S on O's site in monoclinic HfO2 [P21/c] (in its lowest form at each charge) was studied in r2SCAN (remark: not checked against measurements), where its lowest principal elastic dipole moment at charge 0 (positive sign: defect expands the lattice) equals -3.2 eV, its middle principal value of the elastic dipole tensor Pij at q = 0 (positive = expands the crystal) equals 7.6 eV and its P1 in the 0 charge state (elastic dipole principal values ordered P1 ≥ P2 ≥ P3, positive for dilatation of the crystal) equals 22.7 eV.

The Ir_i defect in Si (minimum-energy configuration at every charge state) was studied in DD-r2SCAN, where its lowest principal elastic dipole moment at charge 0 (positive sign: defect expands the lattice) equals 4.9 eV, its middle principal value of the elastic dipole tensor Pij at q = 0 (positive = expands the crystal) equals 6.3 eV and its P1 in the 0 charge state (elastic dipole principal values ordered P1 ≥ P2 ≥ P3, positive for dilatation of the crystal) equals 10.7 eV.

Within DD-r2SCAN, the C_i defect in 4H-SiC (minimum-energy configuration at every charge state) (remark: the spin is unsure; not checked against measurements) is found to have a lowest principal elastic dipole moment at charge 0 (positive sign: defect expands the lattice) of 11.4 eV, a middle principal value of the elastic dipole tensor Pij at q = 0 (positive = expands the crystal) of 13.8 eV and a P1 in the 0 charge state (elastic dipole principal values ordered P1 ≥ P2 ≥ P3, positive for dilatation of the crystal) of 32.9 eV.